Calculated properties

Calculations on Ta3Zn (Pm-3n) with hybrid DFT (HSE06) (remark: doubtful: it includes the strain energy of another functional's geometry) yield a formation energy per atom of 0.09 eV per atom.

With DFT (r2SCAN), we obtain for Ba<sub>2</sub>CuO<sub>3</sub> (Immm) a formation energy per atom of -2.18 eV per atom.

With DFT (r2SCAN), we obtain for Hf<sub>2</sub>IrPdSi<sub>2</sub> (P2<sub>1</sub>/c) (superlattice period 2 + 2) a formation energy per atom of -1.06 eV per atom.

Calculations on Ca<sub>2</sub>AgO<sub>3</sub> (C2/m) with SevenNet-l3i5 (machine-learned potential) yield a formation energy per atom of -1.98 eV per atom.

With RPA@r²SCAN, we obtain for BaCaSi<sub>4</sub> (P6/mmm) (superlattice period 1 + 1) a formation energy per atom of -0.28 eV per atom.

Calculations on Ba<sub>2</sub>Cu<sub>2</sub>BiAs (P-6m2) (superlattice period 1 + 1) with vdW-DF2 (remark: doubtful: it includes the strain energy of another functional's geometry) yield a formation energy per atom of -0.69 eV per atom.

With LAK, we obtain for TiPtCuAu (I-4m2) (remark: doubtful: it includes the strain energy of another functional's geometry) a formation energy per atom of -0.41 eV per atom.

Calculations on TlRbLi<sub>2</sub>TeSe (Pmm2) (superlattice period 3 + 3) with DFT (PBEsol) yield a formation energy per atom of -0.92 eV per atom.